Computed values

Calculations on Y3Cu2Pd2Ga4 (Cm, No. 8) (+3% biaxial strain parallel to (001)) with DFT-r2SCAN yield a mean atomic volume of 18.9 Å³ per atom.